Simulation summary

r²SCAN predicts that CaLaRu (P4/mmm, No. 123) (remark: the magnetic order is undecided) has a magnetic moment per atom of 0.06 μB per atom.
r²SCAN gives the B₃Sc (202̄1) surface (P6/mmm, No. 191) a surface energy γ of 1.69 J/m².
r²SCAN predicts that Ga₃Ge₈K₃Sn₁₂ (Pm3̄n, No. 223) has a magnetic moment per atom of 0.00 μB per atom.
r²SCAN predicts that Ca₃Ce₃La₇N₁₃ (R3, No. 146) (temperature: 300) has a r2SCAN Boltzmann-transport lattice thermal conductivity κl along the best-conducting direction at room temperature of 2.07 W/m-K, a direction-averaged phonon thermal conductivity of the isotopically pure crystal at room temperature from the Boltzmann transport equation with r2SCAN of 2.07 W/m-K, a four-phonon contribution to the total scattering rate of heat-carrying phonons at room temperature (BTE, r2SCAN) of 10.5 %, a Λ50 at room temperature (phonon BTE, r2SCAN) of 32.3 nm, a κph,a (300 K, r2SCAN BTE) of 2.07 W/m-K and a lattice contribution to the thermal conductivity along b at room temperature (Boltzmann transport, r2SCAN meta-GGA) of 2.07 W/m-K.
r²SCAN gives LuSb3O6 (Pc) a mass per unit volume of 6.97 g/cc, a decomposition energy ΔEd (compound minus competing phases) of 157 meV atom⁻¹ and a cohesive energy of 4.80 eV/atom.
r²SCAN predicts that La₂O₅S₂Ti₂ (I4/mmm, No. 139) has a cell volume per atom of 16.2 Å3/atom.
r2SCAN+U gives Cu8ZnCoTa6O24 (R3) a cell volume per atom of 10.8 Å3/atom.
Meep, on PBEsol gives BCoW (Pnma, No. 62) (gap: HSE06, wavelength: 365, period: 100, width: 30, height: 150) a wire-grid extinction ratio (ER) at λ = 365 nm of 39.3 dB and a transmission of the wire grid at 365 nm of 64 %.
G0W0 with the Wannier-Mott model (from r2SCAN) gives HSeY (P6̄m2, No. 187) (remark: estimated for the indirect exciton, with the direct one at 3.22 eV, and with the binding by the Wannier-Mott model) a calculated Eg^opt (G0W0+BSE) of 2.72 eV.
r²SCAN predicts that N₃YZr₂ (P3̄m1, No. 164) has a bulk modulus of 231 GPa.
r²SCAN gives C₄OTi₅ (I4/m, No. 87) (spin-orbit: if heavy) a ρph(300 K) along the best-conducting direction (r2SCAN, SOC-corrected where applicable) of 12.58 micro-ohm cm, a ρ_max/ρ_min over directions (r2SCAN, SOC-corrected where applicable) of 1.50, a phonon-limited resistivity at 77 K from the Ziman formula (r2SCAN, including any spin-orbit correction) of 0.75 micro-ohm cm, a phonon-limited temperature coefficient of resistivity α (300 K) of 0.508 % per K, a Drude relaxation time at room temperature (r2SCAN, with any spin-orbit correction) of 14.0 fs and an ωp (r2SCAN + SOC correction, if any) of 4.65 eV.
r2SCAN+rVV10 predicts that O₃SnTi (R3m, No. 160) has a mass per unit volume of 5.72 g/cc, a decomposition energy ΔEd (compound minus competing phases) of 104 meV atom⁻¹ and a cohesive energy of 5.90 eV/atom.
r2SCAN+DMFT at 600 K, paramagnetic, with an assumed rate for phonons predicts that α-Sr2VO4 (I4/mmm) (double counting: following, bands: r2scan, kelvin: 600) (remark: with mostly assumed scattering) has a DMFT resistivity in the paramagnetic state at 600 K of 245 micro-ohm cm.
r2SCAN+rVV10 gives Nd2BiN2 (I4/mmm) (remark: 4f moments left out) a maximum magnetic moment on an individual atom of 0.58 μB, a net magnetization of 0.18 T, a Fermi-level spin polarization magnitude of 56 % and an energetic preference for ferromagnetism over the lowest-lying alternative ordering of 5 meV per magnetic atom.
Boltzmann equation in r2SCAN gives ZnAu2SiTe4 (I-4) (temperature: 300) a mean relative phonon linewidth at room temperature (BTE, r2SCAN) of 11.17 %.
r²SCAN gives CW (Fm3̄m, No. 225) a formation energy per atom of 0.32 eV/atom. Measurements on CW (P-6m2) find a formation enthalpy of -38.09 kJ/mol (298 K).